{"compound": "Au4PdLa", "space_group": "P-6m2", "method": "PBEsol + SOC", "rms Fermi velocity [×10⁶ m/s]": 0.53, "ω_log [meV]": 6.8, "λ-weighted rms phonon frequency √⟨ω²⟩ [meV]": 8.9, "λ⟨(ħω)²⟩ [meV²]": 31, "phonon energy at which the cumulative electron-phonon coupling λ(ω) reaches half its total [meV]": 6.4, "phonon cutoff energy [meV]": 27}
{"compound": "ZnBa2", "space_group": "I4/mmm", "method": "DFT-r2SCAN", "rms Fermi velocity [×10⁶ m/s]": 0.43, "ω_log [meV]": 7.6, "λ-weighted rms phonon frequency √⟨ω²⟩ [meV]": 8.6, "λ⟨(ħω)²⟩ [meV²]": 36, "phonon energy at which the cumulative electron-phonon coupling λ(ω) reaches half its total [meV]": 7.9, "phonon cutoff energy [meV]": 13}
{"compound": "Zn2Sr3Ge4", "space_group": "C2/m", "method": "DFT-r2SCAN", "rms Fermi velocity [×10⁶ m/s]": 0.51, "ω_log [meV]": 11, "λ-weighted rms phonon frequency √⟨ω²⟩ [meV]": 14, "λ⟨(ħω)²⟩ [meV²]": 78, "phonon energy at which the cumulative electron-phonon coupling λ(ω) reaches half its total [meV]": 10, "phonon cutoff energy [meV]": 32}
{"compound": "Y3AlC3", "space_group": "Pmma", "method": "DFT-r2SCAN", "rms Fermi velocity [×10⁶ m/s]": 0.50, "ω_log [meV]": 27, "λ-weighted rms phonon frequency √⟨ω²⟩ [meV]": 43, "λ⟨(ħω)²⟩ [meV²]": 630, "phonon energy at which the cumulative electron-phonon coupling λ(ω) reaches half its total [meV]": 26, "phonon cutoff energy [meV]": 190}
{"compound": "Ga8CoY2", "space_group": "P4/mmm", "method": "DFT-r2SCAN", "rms Fermi velocity [×10⁶ m/s]": 0.73, "ω_log [meV]": 13, "λ-weighted rms phonon frequency √⟨ω²⟩ [meV]": 16, "λ⟨(ħω)²⟩ [meV²]": 120, "phonon energy at which the cumulative electron-phonon coupling λ(ω) reaches half its total [meV]": 12, "phonon cutoff energy [meV]": 32}
{"compound": "Ga2Ni6Y3", "space_group": "Im-3m", "method": "DFT-r2SCAN", "rms Fermi velocity [×10⁶ m/s]": 0.22, "ω_log [meV]": 16, "λ-weighted rms phonon frequency √⟨ω²⟩ [meV]": 17, "λ⟨(ħω)²⟩ [meV²]": 120, "phonon energy at which the cumulative electron-phonon coupling λ(ω) reaches half its total [meV]": 15, "phonon cutoff energy [meV]": 33}
{"compound": "B2 TcTi", "method": "DFT-r2SCAN", "rms Fermi velocity [×10⁶ m/s]": 0.66, "ω_log [meV]": 22, "λ-weighted rms phonon frequency √⟨ω²⟩ [meV]": 24, "λ⟨(ħω)²⟩ [meV²]": 260, "phonon energy at which the cumulative electron-phonon coupling λ(ω) reaches half its total [meV]": 22, "phonon cutoff energy [meV]": 39}
{"compound": "Nb5TiC4", "space_group": "C2/m", "method": "DFT-r2SCAN", "rms Fermi velocity [×10⁶ m/s]": 0.36, "ω_log [meV]": 24, "λ-weighted rms phonon frequency √⟨ω²⟩ [meV]": 39, "λ⟨(ħω)²⟩ [meV²]": 540, "phonon energy at which the cumulative electron-phonon coupling λ(ω) reaches half its total [meV]": 23, "phonon cutoff energy [meV]": 85}
{"compound": "Zn3PtCa4", "space_group": "Pmm2", "method": "PBEsol + SOC", "rms Fermi velocity [×10⁶ m/s]": 0.42, "ω_log [meV]": 11, "λ-weighted rms phonon frequency √⟨ω²⟩ [meV]": 14, "λ⟨(ħω)²⟩ [meV²]": 71, "phonon energy at which the cumulative electron-phonon coupling λ(ω) reaches half its total [meV]": 12, "phonon cutoff energy [meV]": 26}
{"compound": "TiTe2", "space_group": "R-3m", "method": "PBEsol + SOC", "rms Fermi velocity [×10⁶ m/s]": 0.48, "ω_log [meV]": 12, "λ-weighted rms phonon frequency √⟨ω²⟩ [meV]": 16, "λ⟨(ħω)²⟩ [meV²]": 120, "phonon energy at which the cumulative electron-phonon coupling λ(ω) reaches half its total [meV]": 15, "phonon cutoff energy [meV]": 35}
{"compound": "La7Ni16", "space_group": "I-42m", "method": "DFT-r2SCAN", "rms Fermi velocity [×10⁶ m/s]": 0.18, "ω_log [meV]": 10, "λ-weighted rms phonon frequency √⟨ω²⟩ [meV]": 14, "λ⟨(ħω)²⟩ [meV²]": 77, "phonon energy at which the cumulative electron-phonon coupling λ(ω) reaches half its total [meV]": 11, "phonon cutoff energy [meV]": 31}
{"compound": "trigonal barium disilicide", "method": "DFT-r2SCAN", "rms Fermi velocity [×10⁶ m/s]": 0.64, "ω_log [meV]": 21, "λ-weighted rms phonon frequency √⟨ω²⟩ [meV]": 27, "λ⟨(ħω)²⟩ [meV²]": 250, "phonon energy at which the cumulative electron-phonon coupling λ(ω) reaches half its total [meV]": 23, "phonon cutoff energy [meV]": 50}
{"compound": "Rh2LaSi2", "space_group": "I4/mmm", "method": "DFT-r2SCAN", "rms Fermi velocity [×10⁶ m/s]": 0.47, "ω_log [meV]": 20, "λ-weighted rms phonon frequency √⟨ω²⟩ [meV]": 26, "λ⟨(ħω)²⟩ [meV²]": 280, "phonon energy at which the cumulative electron-phonon coupling λ(ω) reaches half its total [meV]": 20, "phonon cutoff energy [meV]": 52}
{"compound": "Nb3Te2", "space_group": "I4/mmm", "method": "PBEsol + SOC", "rms Fermi velocity [×10⁶ m/s]": 0.53, "ω_log [meV]": 15, "λ-weighted rms phonon frequency √⟨ω²⟩ [meV]": 18, "λ⟨(ħω)²⟩ [meV²]": 140, "phonon energy at which the cumulative electron-phonon coupling λ(ω) reaches half its total [meV]": 18, "phonon cutoff energy [meV]": 33}
{"compound": "GaMg2", "space_group": "P-62c", "method": "DFT-r2SCAN", "rms Fermi velocity [×10⁶ m/s]": 0.67, "ω_log [meV]": 11, "λ-weighted rms phonon frequency √⟨ω²⟩ [meV]": 17, "λ⟨(ħω)²⟩ [meV²]": 140, "phonon energy at which the cumulative electron-phonon coupling λ(ω) reaches half its total [meV]": 12, "phonon cutoff energy [meV]": 35}
{"compound": "ScRuGe", "space_group": "P-62m", "method": "DFT-r2SCAN", "rms Fermi velocity [×10⁶ m/s]": 0.41, "ω_log [meV]": 15, "λ-weighted rms phonon frequency √⟨ω²⟩ [meV]": 19, "λ⟨(ħω)²⟩ [meV²]": 130, "phonon energy at which the cumulative electron-phonon coupling λ(ω) reaches half its total [meV]": 14, "phonon cutoff energy [meV]": 40}
{"compound": "AlHf3N", "space_group": "Cmcm", "method": "PBEsol + SOC", "rms Fermi velocity [×10⁶ m/s]": 0.43, "ω_log [meV]": 18, "λ-weighted rms phonon frequency √⟨ω²⟩ [meV]": 27, "λ⟨(ħω)²⟩ [meV²]": 250, "phonon energy at which the cumulative electron-phonon coupling λ(ω) reaches half its total [meV]": 15, "phonon cutoff energy [meV]": 68}
{"compound": "B2 CuSc", "method": "DFT-r2SCAN", "rms Fermi velocity [×10⁶ m/s]": 0.57, "ω_log [meV]": 11, "λ-weighted rms phonon frequency √⟨ω²⟩ [meV]": 16, "λ⟨(ħω)²⟩ [meV²]": 120, "phonon energy at which the cumulative electron-phonon coupling λ(ω) reaches half its total [meV]": 9.2, "phonon cutoff energy [meV]": 30}
{"compound": "Ni2ScSi2", "space_group": "I4/mmm", "method": "DFT-r2SCAN", "rms Fermi velocity [×10⁶ m/s]": 0.45, "ω_log [meV]": 22, "λ-weighted rms phonon frequency √⟨ω²⟩ [meV]": 29, "λ⟨(ħω)²⟩ [meV²]": 290, "phonon energy at which the cumulative electron-phonon coupling λ(ω) reaches half its total [meV]": 22, "phonon cutoff energy [meV]": 58}
{"compound": "PtGe2", "space_group": "Pnnm", "method": "DFT-r2SCAN", "rms Fermi velocity [×10⁶ m/s]": 0.62, "ω_log [meV]": 13, "λ-weighted rms phonon frequency √⟨ω²⟩ [meV]": 17, "λ⟨(ħω)²⟩ [meV²]": 130, "phonon energy at which the cumulative electron-phonon coupling λ(ω) reaches half its total [meV]": 13, "phonon cutoff energy [meV]": 31}
{"compound": "Sr2Pd2Al", "space_group": "Fdd2", "method": "DFT-r2SCAN", "rms Fermi velocity [×10⁶ m/s]": 0.30, "ω_log [meV]": 12, "λ-weighted rms phonon frequency √⟨ω²⟩ [meV]": 15, "λ⟨(ħω)²⟩ [meV²]": 98, "phonon energy at which the cumulative electron-phonon coupling λ(ω) reaches half its total [meV]": 11, "phonon cutoff energy [meV]": 38}
{"compound": "BeRh", "space_group": "Pm-3m", "method": "DFT-r2SCAN", "rms Fermi velocity [×10⁶ m/s]": 0.71, "ω_log [meV]": 22, "λ-weighted rms phonon frequency √⟨ω²⟩ [meV]": 29, "λ⟨(ħω)²⟩ [meV²]": 310, "phonon energy at which the cumulative electron-phonon coupling λ(ω) reaches half its total [meV]": 20, "phonon cutoff energy [meV]": 57}
{"compound": "IrZr2Si2", "space_group": "P4/mbm", "method": "DFT-r2SCAN", "rms Fermi velocity [×10⁶ m/s]": 0.27, "ω_log [meV]": 19, "λ-weighted rms phonon frequency √⟨ω²⟩ [meV]": 25, "λ⟨(ħω)²⟩ [meV²]": 220, "phonon energy at which the cumulative electron-phonon coupling λ(ω) reaches half its total [meV]": 17, "phonon cutoff energy [meV]": 58}
{"compound": "NiLaSi2", "space_group": "Cmcm", "method": "DFT-r2SCAN", "rms Fermi velocity [×10⁶ m/s]": 0.54, "ω_log [meV]": 22, "λ-weighted rms phonon frequency √⟨ω²⟩ [meV]": 26, "λ⟨(ħω)²⟩ [meV²]": 270, "phonon energy at which the cumulative electron-phonon coupling λ(ω) reaches half its total [meV]": 24, "phonon cutoff energy [meV]": 45}